Simulation summary

Formula & Space group & Case & Functional & Remark & Result \\
\hline
PtNi$_{2}$ (001) & #63 & 9.2-Å-thick slab & hybrid DFT (HSE06) & doubtful: the cells may be in different spin or electronic states, so their differences needn't come from the stated change & DOS near E$_{F}$ (about ±0.2 eV) 0.263 states/eV per atom; DOS spin polarization near E$_{F}$ -9.87 %; highest spin moment of any atom 1.238 Bohr magnetons \\
HfZrAsP & P-3m1 & (11-20) surface, 3.7 Å film & DFT (r2SCAN) & - & DOS near E$_{F}$ (about ±0.2 eV) 0.451 states/eV per atom \\
TiRhPtZn & #119 & - & AM05 & - & DOS near E$_{F}$ (about ±0.2 eV) 0.344 states/eV per atom; mean Fermi velocity ⟨v$_{F}$⟩ 5.841 10⁵ m/s \\
CaCo$_{2}$Si$_{2}$N (100) & #139 & 5.5-Å-thick slab & hybrid DFT (HSE06) & - & DOS near E$_{F}$ (about ±0.2 eV) 0.294 states/eV per atom \\
Zr$_{4}$N$_{5}$ & #12 & - & DFT-PBEsol & - & DOS near E$_{F}$ (about ±0.2 eV) 0.202 states/eV per atom; G$_{H}$ 124.0 GPa; Young's modulus (Voigt–Reuss–Hill average) 313.0 GPa; VRH Poisson's ratio 0.262; polycrystalline longitudinal sound velocity 7.881 km s⁻¹; aggregate shear-wave velocity V$_{S}$ 4.473 km s⁻¹ \\
Pd$_{2}$B (001) & #58 & 6.2-Å-thick slab & BEEF-vdW & doubtful & DOS near E$_{F}$ (about ±0.2 eV) 0.446 states/eV per atom \\
ZrRhAg2 & I4/mmm & (100) surface, 5.7 Å film & SG4 & - & DOS near E$_{F}$ (about ±0.2 eV) 0.687 states/eV per atom \\
Fe2Pt & I41/amd & (001) surface, 16.9 Å film & DFT-PBEsol & - & DOS near E$_{F}$ (about ±0.2 eV) 0.986 states/eV per atom; highest spin moment of any atom 2.924 Bohr magnetons \\
MgYPt$_{4}$Al$_{2}$ & - & (11-20) surface slab, roughly 9 angstroms thick, using the ordered phase's crystallographic axes & hybrid DFT (HSE06) & - & DOS near E$_{F}$ (about ±0.2 eV) 0.345 states/eV per atom \\
Au$_{8}$Sn & #139 & - & DFT (r2SCAN) & - & DOS near E$_{F}$ (about ±0.2 eV) 0.284 states/eV per atom \\
FeRhNi$_{2}$ (100) & #139 & 5.3-Å-thick slab & DFT (r2SCAN) & - & DOS near E$_{F}$ (about ±0.2 eV) 0.959 states/eV per atom; DOS spin polarization near E$_{F}$ -68.78 %; highest spin moment of any atom 3.387 Bohr magnetons \\
Pd$_{2}$Au$_{3}$Sn$_{2}$ & #12 & - & r²SCAN+SOC & - & DOS near E$_{F}$ (about ±0.2 eV) 0.270 states/eV per atom \\
Mo$_{3}$Co$_{3}$Al$_{2}$ (10-10) & #155 & 6.0-Å-thick slab & r²SCAN+rVV10 & - & DOS near E$_{F}$ (about ±0.2 eV) 1.066 states/eV per atom \\
TiV$_{2}$Mn (010) & #71 & 12.4-Å-thick slab & DFT (r2SCAN) & - & DOS near E$_{F}$ (about ±0.2 eV) 1.075 states/eV per atom \\
PtPd5 & C2/m & (100) surface, 6.7 Å film & DFT (r2SCAN) & - & DOS near E$_{F}$ (about ±0.2 eV) 2.174 states/eV per atom \\
Hf$_{5}$Co$_{4}$Pd & #123 & - & DFT-PBEsol & - & DOS near E$_{F}$ (about ±0.2 eV) 0.951 states/eV per atom; DOS spin polarization near E$_{F}$ -5.93 %; highest spin moment of any atom 0.690 Bohr magnetons \\